KORb in F-43m was studied in DFT (r2SCAN), where its mean atomic volume equals 23.7 Å³/atom.
Within DFT-LDA, FeAl in Imma (+3% biaxial strain in the (001) plane, other dimensions held) is found to have a net magnetic moment μ of 0.93 μB per atom.
Cu2HgSe2SnTe2 in Fmm2 was studied in DFT (PBEsol) (remark: without LO-TO splitting), where its top zone-centre optical mode equals 204 cm^-1.
β-Cr2O7P2 was studied in DFT-LDA (remark: not the ground state), where its net magnetic moment μ equals 0.73 μB per atom.
Within DFT (r2SCAN), Ag4Pd2Pt3 in Fmm2 is found to have a theoretical E_gap of 0.00 eV.
Ba2Cl2O2Zn in C2/m was studied in DFT (r2SCAN) (remark: doubtful: two programs disagree under PBEsol), where its theoretical E_gap equals 4.50 eV.
Hf2N3Sc in P-3m1 was studied in AM05, where its heat of formation equals -1.94 eV atom⁻¹.
Within DFT (PBEsol), Cd3S3TeZn in R3m (remark: without LO-TO splitting) is found to have a top zone-centre optical mode of 274 cm^-1.
BaClKSe in P4/mmm was studied in DFT (PBEsol), where its min. optical phonon freq. at Γ (imag. as negative) equals 58.50 cm^-1, its relative permittivity ε_r (electronic contribution, averaged over directions) equals 3.889, its directionally averaged lattice thermal conductivity κ_L at 300 K equals 3.321 W/(m K), its κ_L perpendicular to c at 300 K equals 3.619 W/(m K), its κ_l,avg (300 K, no isotope scattering) equals 3.357 W/(m K) and its n_∞ (orientational average) equals 1.972.
Within DFT (r2SCAN), H6PdSr in R-3m (fixed SrNiH6 cell) is found to have a mean distance to the closest neighbouring atom of 1.734 Å and an average Pd-site bond length (6 nearest neighbors) of 1.612 Å.
Within DFT (PBEsol), As3B4Bi3In2 in P3m1 (fixed In2B4As3Sb3 cell) is found to have a min. optical phonon freq. at Γ (imag. as negative) of 18.03 cm^-1.
Within DFT (r2SCAN), GeMg6O8 in Fm-3m is found to have a heat of formation of -2.77 eV atom⁻¹.
Within r2SCAN+rVV10, TiMoTe4 in Pmmn (on the lattice of ZrMoTe4) (remark: without LO-TO splitting) is found to have a top zone-centre optical mode of 270 cm^-1.
Within hybrid DFT (HSE06), BaMgGa3 in I-4m2 is found to have an elastic constant C33 of 81.23 GPa, an elastic constant C44 of 46.14 GPa, a Poisson's ratio from the Hill-averaged bulk and shear moduli of 0.189, a longitudinal sound velocity v_l (polycrystalline) of 4.230 km/s, a v_t (polycrystal) of 2.621 km/s and an elastic Debye temperature θ_D of 298.7 K.
Within PET-OMAD-S (machine-learned potential), C7GeSi6 in R3m is found to have a heat of formation of -0.17 eV atom⁻¹.
Within DFT-LDA, Na2LaBiTe3S in Pm is found to have a conduction-band effective mass of 0.24 m_e.